Calculated properties

We ran MACE-MPA-0 (machine-learned potential) on ordered Ge1.5Si1.5N4 in R3 and found that its min. optical phonon freq. at Γ (imag. as negative) is 167.9 cm-1.
We ran Stillinger-Weber (force field) on a sheet of W2Se3S and found that its min. optical phonon freq. at Γ (imag. as negative) is 121.9 cm-1.
When BaMg2Bi2 in P-3m1 (+1.5% (0001) biaxial strain) is calculated with GGA-PBE, the min. optical phonon freq. at Γ (imag. as negative) is 47.88 cm-1.
We ran MACE-MPA-0 (machine-learned potential) on FePI in Pmn2_1 (-1% [010] uniaxial strain) (remark: doubtful: it relaxed to a cell whose proportions differ from the given one's by over 8%) and found that its min. optical phonon freq. at Γ (imag. as negative) is 65.17 cm-1.
When TiIr3O8 in P2/m is calculated with SevenNet-0 (machine-learned potential), the min. optical phonon freq. at Γ (imag. as negative) is -164.7 cm-1.
We ran PET-OMat-S+D3(BJ) (machine-learned potential) on hexagonal CdTe in P6_3mc and found that its min. optical phonon freq. at Γ (imag. as negative) is 25.08 cm-1.
We ran PET-MAD-S 1.6+D3(BJ) (machine-learned potential) on YScAlN3 in P3m1 and found that its min. optical phonon freq. at Γ (imag. as negative) is 155.5 cm-1.
When Cd2SeTe in R3m is calculated with GGA-PBEsol, the min. optical phonon freq. at Γ (imag. as negative) is 30.44 cm-1.
When 4H-Ge is calculated with LDA, the min. optical phonon freq. at Γ (imag. as negative) is 47.97 cm-1.
When ordered In0.5Al0.5Sb in R3m ([11-20], [0001] shear strain component = +4.5%) is calculated with GGA-PBE, the min. optical phonon freq. at Γ (imag. as negative) is 39.27 cm-1.
We ran r²SCAN on KScNb2O6 in P4/mmm and found that its min. optical phonon freq. at Γ (imag. as negative) is -161.0 cm-1.
We ran GFN1-xTB (tight binding) on B5P3N2 in R3m and found that its min. optical phonon freq. at Γ (imag. as negative) is 150.7 cm-1.